Calculated properties

α-cristobalite SiO2(101) surface with 4.9 single silanol groups per nm², C atom (in C4H12NO3Si; bonded to 2 H, O and Si) of the adsorbed product of the step O-SiMe2(NMe2)* + O3 → O-SiMe(NMe2)(CH2-OOOH)* (earlier: SiMe2(NMe2)2 binds at O-H and loses NMe2 as HNMe2), coverage 0.61 per nm² by HSE06 ΔSCF on r2SCAN+rVV10 geometries (remark: its lab check passed, but had no case like this; the product may have lower forms) -> core-level C 1s binding energy (from the vacuum level of the adsorbate-free surface, calibrated to one measured line) 291.66 eV